Simulation summary

vanadium hafnium niobium carbide (VHfNbC3) (P3m1, trigonal), (11-20)-oriented surface, 6.2 Å slab | PBEsol | density of states within about 0.2 eV of the Fermi energy: 0.396 states/eV per atom
Ta-Nb-Mo compound TaNb2Mo3 (Cmmm, orthorhombic), (0 1 0)-oriented surface, 6.9 Å slab | HSE06 | density of states within about 0.2 eV of the Fermi energy: 0.776 states/eV per atom
Ir-Rh-Co compound IrRh2Co4 (C2/m, monoclinic), (1 0 0)-oriented surface, 8.5 Å slab | LDA | density of states within about 0.2 eV of the Fermi energy: 1.574 states/eV per atom | spin polarisation in the vicinity of the Fermi level: -20.96 % | maximum site-projected spin moment: 1.797 μ_B
Sc-Zr-Ir-Ag compound ScZrIrAg (F-43m, cubic), (1 1 0)-oriented surface, 4.7 Å slab | PBEsol | density of states within about 0.2 eV of the Fermi energy: 0.979 states/eV per atom
Sc-Pd-Ga compound Sc4PdGa3 (P4/mmm, tetragonal) | r2SCAN | density of states within about 0.2 eV of the Fermi energy: 0.389 states/eV per atom
TaV2Si6 (C222), (001) surface, 6.4 Å film | r2SCAN | density of states within about 0.2 eV of the Fermi energy: 0.781 states/eV per atom
Ti3SiC, (001) film, about 12 Å thick (on the ordered crystal's own axes), with Ta for the outermost Ti | optB88-vdW | density of states within about 0.2 eV of the Fermi energy: 0.642 states/eV per atom
Mn-Fe-Co compound MnFe3Co (Cm, monoclinic), (0 1 0)-oriented surface, 5.9 Å slab | PBEsol | density of states within about 0.2 eV of the Fermi energy: 1.324 states/eV per atom | spin polarisation in the vicinity of the Fermi level: 10.02 % | maximum site-projected spin moment: 2.499 μ_B
strontium tantalum oxide (Sr2TaO4) (I4/mmm, tetragonal) | r2SCAN | density of states within about 0.2 eV of the Fermi energy: 0.361 states/eV per atom
platinum antimonide (Pt8Sb) (I4/mmm, tetragonal), (1 0 0)-oriented surface, 8.4 Å slab | HSE06 | density of states within about 0.2 eV of the Fermi energy: 0.722 states/eV per atom
Y-Ru-Ni compound Y4RuNi3 (P4/mmm, tetragonal), (1 1 0)-oriented surface, 7.1 Å slab | PBEsol | density of states within about 0.2 eV of the Fermi energy: 0.847 states/eV per atom
Y3Ni2Si2 (Immm), (010) surface, 10.1 Å film | HISS | density of states within about 0.2 eV of the Fermi energy: 0.601 states/eV per atom
La-Ru-Ir compound La4RuIr (Cmmm, orthorhombic) | r2SCAN | density of states within about 0.2 eV of the Fermi energy: 0.640 states/eV per atom
W-Co-Pt compound W2Co3Pt4 (C2/m, monoclinic), (1 1 0)-oriented surface, 10.3 Å slab | PBEsol | density of states within about 0.2 eV of the Fermi energy: 1.002 states/eV per atom | spin polarisation in the vicinity of the Fermi level: -33.75 % | maximum site-projected spin moment: 1.432 μ_B
Ta2MnRu (P4/mmm), (110) surface, 6.5 Å film | r2SCAN | density of states within about 0.2 eV of the Fermi energy: 0.742 states/eV per atom | spin polarisation in the vicinity of the Fermi level: -39.97 % | maximum site-projected spin moment: 1.485 μ_B
magnesium nickel arsenide (Mg2Ni3As) (P63/mmc, hexagonal), (10-10)-oriented surface, 12.9 Å slab | PBEsol | density of states within about 0.2 eV of the Fermi energy: 0.605 states/eV per atom
Nb-Mo compound Nb5Mo (Cmmm, orthorhombic), (0 1 0)-oriented surface, 13.7 Å slab | SG4 | density of states within about 0.2 eV of the Fermi energy: 1.161 states/eV per atom
yttrium palladium silicide (YPd7Si2) (I4/mmm, tetragonal), (1 0 0)-oriented surface, 8.0 Å slab | r2SCAN+D3(BJ) | density of states within about 0.2 eV of the Fermi energy: 0.417 states/eV per atom
ordered Ba0.5Sr0.5 (P-3m1, trigonal), (10-10)-oriented surface, 14.7 Å slab | PBEsol | density of states within about 0.2 eV of the Fermi energy: 1.769 states/eV per atom
scandium telluride (Sc3Te4) (C2/m, monoclinic), (1 1 0)-oriented surface, 11.6 Å slab | HSE12 | density of states within about 0.2 eV of the Fermi energy: 0.278 states/eV per atom
Rh-Co compound RhCo (C2/m, monoclinic), (0 0 1)-oriented surface, 4.3 Å slab | PBEsol | density of states within about 0.2 eV of the Fermi energy: 1.638 states/eV per atom | spin polarisation in the vicinity of the Fermi level: -31.56 % | maximum site-projected spin moment: 1.881 μ_B
Rh-In compound Rh2In9 (P21/c, monoclinic), (0 0 1)-oriented surface, 4.8 Å slab | HSE06 | density of states within about 0.2 eV of the Fermi energy: 0.428 states/eV per atom
calcium platinum silicide (CaPtSi) (P213, cubic), (0 0 1)-oriented surface, 6.3 Å slab | PBEsol | density of states within about 0.2 eV of the Fermi energy: 0.558 states/eV per atom
Mg-Ni-Cu compound Mg2NiCu (Fm-3m, cubic), (1 1 0)-oriented surface, 6.5 Å slab | LDA | density of states within about 0.2 eV of the Fermi energy: 0.479 states/eV per atom
Mo-Ir-Al compound MoIrAl (Imma, orthorhombic), (1 0 0)-oriented surface, 13.7 Å slab | r2SCAN+SOC | density of states within about 0.2 eV of the Fermi energy: 0.627 states/eV per atom
FeCo3Pt (P21/m), (010) surface, 5.4 Å film | PBEsol | density of states within about 0.2 eV of the Fermi energy: 1.163 states/eV per atom | spin polarisation in the vicinity of the Fermi level: -66.78 % | maximum site-projected spin moment: 2.992 μ_B
Y2RuNi (P4/mmm), (110) surface, 4.7 Å film | PBEsol (remark: doubtful) | density of states within about 0.2 eV of the Fermi energy: 0.792 states/eV per atom
ordered Mg2.5Zn0.5Cu2 (P4/mmm, tetragonal), (1 0 1)-oriented surface, 9.2 Å slab | PBEsol | density of states within about 0.2 eV of the Fermi energy: 0.359 states/eV per atom
Ca-Au-Al compound CaAuAl2 (Cmcm, orthorhombic), (0 0 1)-oriented surface, 3.5 Å slab | r2SCAN | density of states within about 0.2 eV of the Fermi energy: 0.807 states/eV per atom
Sc-Ni-Zn compound Sc3NiZn2 (Cmmm, orthorhombic) | WC | density of states within about 0.2 eV of the Fermi energy: 0.731 states/eV per atom
Al (aluminum) (I4/mmm, tetragonal) | optB86b-vdW | density of states within about 0.2 eV of the Fermi energy: 0.406 states/eV per atom | average Fermi velocity: 14.54 10⁵ m/s
CrB4 (chromium tetraboride) (Pnnm, orthorhombic), (0 0 1)-oriented surface, 8.5 Å slab | r2SCAN | density of states within about 0.2 eV of the Fermi energy: 0.207 states/eV per atom | spin polarisation in the vicinity of the Fermi level: -23.77 % | maximum site-projected spin moment: 1.082 μ_B